Simulation summary

[MACE-MPA-0 (machine-learned potential)] Ta4W5Mo in P4/mmm, Zr-for-Ta substitution (site 1 of 2), sublattice concentration 1/16: energy of substitution = 0.91 eV
[optPBE-vdW] TaRuAu in I4mm, Ga-for-Au substitution, sublattice concentration 1/9: energy of substitution = -0.55 eV